According to r²SCAN, TiRhIr6 (Fm-3m) has a bare Drude plasma energy of 7.06 eV, a −ε1/ε2 at 633 nm of 0.27, a percentage of solar radiation absorbed by an opaque slab of 26 %, a T_vis of a 10 nm film of 9 % and an average interband ε₂ between 800 and 2500 nm of 70.

At the r²SCAN level, intermetallic PtCuZn2 (Pmmn, orthorhombic) shows a bare Drude plasma energy of 7.39 eV, a minimum unscreened plasma energy over polarizations of 6.08 eV, a ħω of the lowest plasmon of 12.22 eV, a −ε1/ε2 at 633 nm of 1.6, a percentage of solar radiation absorbed by an opaque slab of 25 % and a T_vis of a 10 nm film of 40 %.